With rMS-RPBEl, we obtain for the (110) surface of tetragonal Ta2MoGa [P4/mmm] (4.7 Å thin film) a WF of 4.72 eV.

With hybrid DFT (HSE06), we obtain for monoclinic Ru5Rh [Cm] (remark: doubtful: it includes the strain energy of another functional's geometry) a formation energy per atom of 0.02 eV atom⁻¹.

With HISS, we obtain for tetragonal AgAl3P2Te2 [P-4m2] a m_h* (harmonic average over directions) of 0.598 m₀.

With MS0, we obtain for Pd replacing Pt (Pd_Pt) in cubic LaPt4Ag [F-43m] (1 out of 16) a D(E) averaged from about 0.4 eV below to about 0.4 eV above E_F of 0.588 states/eV per atom.

With MACE-MPA-0 (machine-learned potential), we obtain for neutral Ca on the Pd site (Ca_Pd) in tetragonal CaPd2O4 [I4_1/a] (28-atom cell, chemical potentials of the pure elements) a formation energy of -3.55 eV.

Calculations on the (11-20) surface of trigonal Cd2ZnSSe2 [P3m1] (6.2 Å thin film) with DFT (r2SCAN) yield an ionisation energy of 6.00 eV.

Calculations on In replacing Sn (In_Sn) in tetragonal SnGe4 [I4_1/a] (1 out of 6) with DFT (r2SCAN) yield a lattice parameter a of 9.251 Å, a c-axis length of 5.863 Å, an average distance from the dopant site to its 4 nearest neighbors of 2.620 Å and a relative variation of the volume per atom of -0.055 %.

Calculations on a neutral O vacancy (site 4 of 4) in Mn2CuAs2O8 [P-1] (26-atom cell) with DFT (LDA) (remark: doubtful: the cells may be in different spin or electronic states, so their differences needn't come from the stated change) yield a M_tot per cell of 18 μB.

With DFT-PBEsol, we obtain for the (010) surface of monoclinic Sc2Ni2Si [C2/c] (7.5 Å thin film) a WF of 3.73 eV.

Calculations on a 2D sheet of monoclinic Pt2Se3Te [Pm] (thickness of 2 layers) with HSE06+D3(BJ) yield a calculated E_g (direct) of 0.896 eV.

Calculations on the (110) surface of tetragonal Be2SeTe [I-42d] (5.7 Å thin film) with HSE03 yield a calculated E_g (direct) of 2.076 eV.

With DD-PBE0, we obtain for Cd replacing In (Cd_In) in orthorhombic La3InO6 [Cmc2_1] (1 out of 4) a calculated energy gap between occupied and unoccupied states of 2.636 eV, a M_tot per cell of 1 μB and a max. atomic spin moment m_s of 0.626 μB.

Calculations on Si replacing Al (Si_Al) in hexagonal CePd2Al3 [P6/mmm] (doped with 11.1% silicon) with DFT-PBEsol yield a max. atomic spin moment m_s of 0.363 μB.

With DFT-PBEsol, we obtain for Te substituting for Se (3-fold site) in SrMo6Se8 [R-3] (1 in 16) a substitution energy E_sub of 1.07 eV.

Calculations on F substituting for O (6-fold site) in Cs2CaCd2O4 [C2/m] (1 in 12) with DFT (r2SCAN) yield a lattice parameter a of 13.75 Å, a cell parameter along the b axis of 3.750 Å, a c-axis length of 9.500 Å, a mean distance between the dopant and the closest atom of 2.398 Å and a relative variation of the volume per atom of 1.316 %.

Calculations on the (11-20) surface of delafossite ScCuO2 [R-3m] (4.8 Å thin film) with DFT (LDA) yield a CBM depth below vacuum of 2.31 eV.

With DFT (LDA), we obtain for the (010) surface of orthorhombic MnFeB2 [Amm2] (8.7 Å thin film) (remark: doubtful: it includes the strain energy of another functional's geometry) a surface energy σ of 3.87 J m-2.

Calculations on neutral Cu on the Pd site (Cu_Pd) (site 1 of 2) in tetragonal Pd6CuGa [P4/mmm] (32-site supercell) with r2SCAN+SOC yield a D(E) averaged from about 0.4 eV below to about 0.4 eV above E_F of 0.815 states/eV per atom.

Calculations on the (11-20) surface of trigonal RbLiRhF6 [P312] (10.5 Å thin film) with r2SCAN+rVV10 yield a surface energy σ of 0.87 J m-2.

With DFT (r2SCAN), we obtain for the (100) surface of orthorhombic PdAu [Pmma] (7.0 Å thin film) a WF of 5.34 eV.

With DFT (r2SCAN), we obtain for orthorhombic BaRhIn2 [Cmcm] a D(E) averaged from about 0.2 eV below to about 0.2 eV above E_F of 0.478 states/eV per atom.

Calculations on Si replacing Ga (Si_Ga) (site 6 of 6) in monoclinic Ga3PAsSb [Pm] (1 out of 12) with PET-OMAD-S (machine-learned potential) yield a substitution energy E_sub of 0.77 eV.

Calculations on triclinic Mg19Sn2In3 [P1] (distant dopant pair) with DFT-PBEsol yield a D(E) averaged from about 0.4 eV below to about 0.4 eV above E_F of 0.410 states/eV per atom.

Calculations on a neutral vacancy on the Ni sublattice (V_Ni) in tetragonal Co2NiCuAl4 [P4/mmm] (32-site supercell) with DFT (r2SCAN) yield a D(E) averaged from about 0.4 eV below to about 0.4 eV above E_F of 0.346 states/eV per atom, a spin polarization near E_F of -7.30 % and a max. atomic spin moment m_s of 1.144 μB.

Calculations on orthorhombic La3Al2Sn2 [Immm] with DFT-PBEsol yield a volume per atom of 28.2 Å³/atom.

With hybrid DFT (HSE06), we obtain for Cd replacing Mg (Cd_Mg) in cubic Mg2AuAg [Fm-3m] (1 out of 16) (remark: doubtful: it includes the strain energy of another functional's geometry) a substitution energy E_sub of 0.44 eV.

Calculations on the (0001) surface of MoIr3 [P63/mmc] (4.4 Å film) with DFT (r2SCAN) yield a D(E) averaged from about 0.2 eV below to about 0.2 eV above E_F of 1.055 states/eV per atom.

Calculations on the (100) surface of tetragonal Zr2Ni2Ag [P4/mbm] (10.5 Å thin film) with r2SCAN+rVV10 yield a calculated band gap E_g of 0.00 eV.

With DFT-PBEsol, we obtain for a neutral vacancy on the Si sublattice (V_Si) (site 2 of 2) in orthorhombic NaPd3Si2 [Imm2] (36-site supercell) a D(E) averaged from about 0.4 eV below to about 0.4 eV above E_F of 0.291 states/eV per atom.

With DFT (r2SCAN), we obtain for the (100) surface of Co2NiCu [I-4m2] (3.5 Å film) a D(E) averaged from about 0.2 eV below to about 0.2 eV above E_F of 0.863 states/eV per atom, a spin polarization near E_F of -68.19 % and a max. atomic spin moment m_s of 1.972 μB.

With DD-RSH-CAM, we obtain for rhombohedral PbNb2V2O11 [R-3m] a strong optical absorption onset E_onset at 10 μm⁻¹ of 5.225 eV, a reflectance R at λ = 589 nm of 12.69 %, an optical constant n at 589 nm of 2.107, an optical constant k at λ = 589 nm of 0.000, an optical constant n at 193 nm of 2.890 and an optical constant k at λ = 193 nm of 1.302.

Calculations on triclinic HfZr2Se2Te4 [P1] with MGGAC yield a D(E) averaged from about 0.4 eV below to about 0.4 eV above E_F of 0.136 states/eV per atom.